formula  space group  method  orientationally averaged effective hole mass (harmonic average) [m₀]
Mg<sub>2</sub>CdHgSe<sub>4</sub>  P3m1  N12  0.218